DFT-r2SCAN gives AuSb2 on AlGaAs2(110) an energy per unit interface area of 0.73 J m-2.
r2SCAN+rVV10 gives a film of disilicon dinitride oxide (110) on germanium selenide (100) a W_sep of 0.98 J m-2, a minimum interfacial distance of 1.92 angstrom and an interface dipole Δ of 0.62 eV.